Calculated properties

According to r2SCAN-D4//PBE0-D3(BJ), the gas-phase reaction Ti(NMe2)(OMe)3 → Ti(NMe2)(OMe)2 + OMe (remark: not checked against measurements) has a bond dissociation enthalpy (BDE) at 298 K of 397.2 kJ mol⁻¹.

At the CCSD(T)//PBE0-D3(BJ) level, the gas-phase reaction RhBr3 → RhBr2 + Br (remark: not checked against measurements; a ground state's spin is unsure; the program warned about an electronic state) shows a bond dissociation enthalpy (BDE) at 298 K of 234.7 kJ mol⁻¹.

At the ωB97M-V//PBE0-D3(BJ) level, the gas-phase reaction LaCp2(OiPr) → LaCp2 + OiPr (remark: not checked against measurements) shows a bond dissociation enthalpy (BDE) at 298 K of 484.1 kJ mol⁻¹, a Gibbs free energy change of the reaction at 298 K and 1 bar of 441 kJ mol⁻¹, a Gibbs free energy change of the reaction at 500 K and 1 bar of 408 kJ mol⁻¹ and a Gibbs free energy change of the reaction at 700 K and 1 bar of 375 kJ mol⁻¹.

According to PBE0-D3(BJ), the gas-phase reaction ZrH(OMe)3 → Zr(OMe)3 + H (remark: not checked against measurements) has a bond dissociation enthalpy (BDE) at 298 K of 298.1 kJ mol⁻¹ and an entropy of reaction at 298 K and 1 bar of 127 J/(mol K).

According to r2SCAN-D4//PBE0-D3(BJ), the gas-phase reaction AgH → Ag + H (remark: not checked against measurements) has a bond dissociation enthalpy (BDE) at 298 K of 231.3 kJ mol⁻¹.

According to CCSD(T)//PBE0-D3(BJ), the gas-phase reaction IrCp(CO)(PF3) → IrCp(CO) + PF3 (remark: not checked against measurements; a ground state's spin is unsure) has a bond dissociation enthalpy (BDE) at 298 K of 296.6 kJ mol⁻¹.

At the ωB97M-V//PBE0-D3(BJ) level, the gas-phase reaction MoCl2(OH)3 → MoCl(OH)3 + Cl shows a bond dissociation enthalpy (BDE) at 298 K of 251.2 kJ mol⁻¹, a Gibbs free energy change of the reaction at 298 K and 1 bar of 212 kJ mol⁻¹, a Gibbs free energy change of the reaction at 500 K and 1 bar of 185 kJ mol⁻¹ and a Gibbs free energy change of the reaction at 700 K and 1 bar of 159 kJ mol⁻¹.

At the r2SCAN-D4//PBE0-D3(BJ) level, the gas-phase reaction Zn(C5Me5)2 → Zn(C5Me5) + C5Me5 (remark: not checked against measurements) shows a bond dissociation enthalpy (BDE) at 298 K of 211.2 kJ mol⁻¹.

According to PBE0-D3(BJ), the gas-phase reaction MnCp(CO)2(OH2) → MnCp(CO)2 + H2O (remark: this method missed its lab check; a ground state's spin is unsure) has a bond dissociation enthalpy (BDE) at 298 K of 42.1 kJ mol⁻¹ and an entropy of reaction at 298 K and 1 bar of 163 J/(mol K).

According to ωB97M(2)//PBE0-D3(BJ), the gas-phase reaction SeMe → Se + Me has a bond dissociation enthalpy (BDE) at 298 K of 267.8 kJ mol⁻¹.

According to PBE0-D3(BJ), the gas-phase reaction Si(NHMe)4 → Si(NHMe)3 + NHMe (remark: not checked against measurements) has a bond dissociation enthalpy (BDE) at 298 K of 421.1 kJ mol⁻¹ and an entropy of reaction at 298 K and 1 bar of 211 J/(mol K).

At the PBE0-D3(BJ) level, the gas-phase reaction Si(OSiMe3)4 → Si(OSiMe3)3 + OSiMe3 (remark: not checked against measurements) shows a bond dissociation enthalpy (BDE) at 298 K of 583.9 kJ mol⁻¹ and an entropy of reaction at 298 K and 1 bar of 194 J/(mol K).